amorphous tin-germanium-tellurium-selenium (11 at.% Sn, 24 at.% Ge, 27 at.% Te and 38 at.% Se) by r²SCAN+rVV10 (remark: a learned potential made the glass) -> vibrational specific heat (harmonic, T = 500 K) 0.259 J/g·K, vibrational specific heat (harmonic, T = 600 K) 0.260 J/g·K
a-Si₃₅Mg₈.₈O₁₁.₂N₄₅ by r²SCAN+rVV10 (remark: a learned potential made the glass) -> vibrational specific heat (harmonic, T = 100 K) 0.192 J/g·K, vibrational specific heat (harmonic, T = 150 K) 0.350 J/g·K, vibrational specific heat (harmonic, T = 200 K) 0.495 J/g·K, vibrational specific heat (harmonic, T = 250 K) 0.620 J/g·K, vibrational specific heat (harmonic, T = 300 K) 0.724 J/g·K, vibrational specific heat (harmonic, T = 400 K) 0.877 J/g·K
a-Si₀.₃₄₅B₀.₅N₀.₁₅₅:H (16 at.% H, density 2.162 g/cm³) by r²SCAN+rVV10 (remark: a learned potential made the glass) -> vibrational specific heat (harmonic, T = 500 K) 1.26 J/g·K, vibrational specific heat (harmonic, T = 600 K) 1.35 J/g·K
amorphous Mg/Ga-doped SnO₂ (19 cation % Mg and 5 cation % Ga) by r²SCAN+rVV10 (remark: a learned potential made the glass) -> vibrational specific heat (harmonic, T = 100 K) 0.165 J/g·K, vibrational specific heat (harmonic, T = 150 K) 0.252 J/g·K, vibrational specific heat (harmonic, T = 200 K) 0.321 J/g·K, vibrational specific heat (harmonic, T = 250 K) 0.373 J/g·K, vibrational specific heat (harmonic, T = 300 K) 0.411 J/g·K, vibrational specific heat (harmonic, T = 400 K) 0.460 J/g·K
amorphous calcium-zirconium-magnesium-phosphorus alloy (59 at.% Ca, 20 at.% Zr, 16 at.% Mg and 5 at.% P) by r2SCAN (remark: a learned potential made the glass; the alloy has partly unmixed) -> vibrational specific heat (harmonic, T = 500 K) 0.519 J/g·K, vibrational specific heat (harmonic, T = 600 K) 0.521 J/g·K
a-Sn-Zn-Ga-O (cation ratio Sn:Zn:Ga = 71:22:7) by r²SCAN+rVV10 (remark: a learned potential made the glass) -> vibrational specific heat (harmonic, T = 500 K) 0.465 J/g·K, vibrational specific heat (harmonic, T = 600 K) 0.480 J/g·K
a-Hf₂₉.₅Si₆.₆Al₂.₇O₃₀.₆N₃₀.₆ by r²SCAN+rVV10 (remark: a learned potential made the glass) -> vibrational specific heat (harmonic, T = 100 K) 0.115 J/g·K, vibrational specific heat (harmonic, T = 150 K) 0.169 J/g·K, vibrational specific heat (harmonic, T = 200 K) 0.214 J/g·K, vibrational specific heat (harmonic, T = 250 K) 0.250 J/g·K, vibrational specific heat (harmonic, T = 300 K) 0.277 J/g·K, vibrational specific heat (harmonic, T = 400 K) 0.314 J/g·K
amorphous iron-hafnium-cobalt-boron alloy (57 at.% Fe, 13 at.% Hf, 10 at.% Co and 20 at.% B) by r2SCAN (remark: a learned potential made the glass) -> vibrational specific heat (harmonic, T = 100 K) 0.186 J/g·K, vibrational specific heat (harmonic, T = 150 K) 0.256 J/g·K, vibrational specific heat (harmonic, T = 200 K) 0.299 J/g·K, vibrational specific heat (harmonic, T = 250 K) 0.325 J/g·K, vibrational specific heat (harmonic, T = 300 K) 0.343 J/g·K, vibrational specific heat (harmonic, T = 400 K) 0.363 J/g·K
amorphous silver-silicon-sulfur (20 at.% Ag, 24 at.% Si and 56 at.% S) by r²SCAN+rVV10 (remark: a learned potential made the glass) -> vibrational specific heat (harmonic, T = 500 K) 0.507 J/g·K, vibrational specific heat (harmonic, T = 600 K) 0.516 J/g·K
amorphous Fe85B10C5 by r2SCAN (remark: a learned potential made the glass; some cells are partly ordered) -> vibrational specific heat (harmonic, T = 500 K) 0.482 J/g·K, vibrational specific heat (harmonic, T = 600 K) 0.490 J/g·K
amorphous silicon boron oxynitride (B/(Si+B) = 0.17, N/(N+O) = 0.6) by r²SCAN+rVV10 (remark: a learned potential made the glass; the cells have voids) -> vibrational specific heat (harmonic, T = 100 K) 0.191 J/g·K, vibrational specific heat (harmonic, T = 150 K) 0.344 J/g·K, vibrational specific heat (harmonic, T = 200 K) 0.486 J/g·K, vibrational specific heat (harmonic, T = 250 K) 0.611 J/g·K, vibrational specific heat (harmonic, T = 300 K) 0.718 J/g·K, vibrational specific heat (harmonic, T = 400 K) 0.883 J/g·K
amorphous arsenic-selenium (29 at.% As and 71 at.% Se) by r²SCAN+rVV10 (remark: a learned potential made the glass) -> vibrational specific heat (harmonic, T = 100 K) 0.227 J/g·K, vibrational specific heat (harmonic, T = 150 K) 0.268 J/g·K, vibrational specific heat (harmonic, T = 200 K) 0.288 J/g·K, vibrational specific heat (harmonic, T = 250 K) 0.299 J/g·K, vibrational specific heat (harmonic, T = 300 K) 0.305 J/g·K, vibrational specific heat (harmonic, T = 400 K) 0.312 J/g·K
amorphous Co55B22Zr18Sc5 by r2SCAN (remark: a learned potential made the glass) -> vibrational specific heat (harmonic, T = 100 K) 0.220 J/g·K, vibrational specific heat (harmonic, T = 150 K) 0.302 J/g·K, vibrational specific heat (harmonic, T = 200 K) 0.352 J/g·K, vibrational specific heat (harmonic, T = 250 K) 0.383 J/g·K, vibrational specific heat (harmonic, T = 300 K) 0.404 J/g·K, vibrational specific heat (harmonic, T = 400 K) 0.428 J/g·K
a-Ta-Si-Hf-Al-O (cation ratio Ta:Si:Hf:Al = 54:18:17:11) by r²SCAN+rVV10 (remark: a learned potential made the glass) -> vibrational specific heat (harmonic, T = 100 K) 0.138 J/g·K, vibrational specific heat (harmonic, T = 150 K) 0.204 J/g·K, vibrational specific heat (harmonic, T = 200 K) 0.256 J/g·K, vibrational specific heat (harmonic, T = 250 K) 0.297 J/g·K, vibrational specific heat (harmonic, T = 300 K) 0.329 J/g·K, vibrational specific heat (harmonic, T = 400 K) 0.373 J/g·K
amorphous As39Ge26S35 by r²SCAN+rVV10 (remark: a learned potential made the glass) -> vibrational specific heat (harmonic, T = 100 K) 0.244 J/g·K, vibrational specific heat (harmonic, T = 150 K) 0.312 J/g·K, vibrational specific heat (harmonic, T = 200 K) 0.350 J/g·K, vibrational specific heat (harmonic, T = 250 K) 0.372 J/g·K, vibrational specific heat (harmonic, T = 300 K) 0.385 J/g·K, vibrational specific heat (harmonic, T = 400 K) 0.400 J/g·K
a-Si-Ca-Al-O (cation ratio Si:Ca:Al = 44:40:16) by r²SCAN+rVV10 (remark: a learned potential made the glass) -> vibrational specific heat (harmonic, T = 500 K) 0.919 J/g·K, vibrational specific heat (harmonic, T = 600 K) 0.966 J/g·K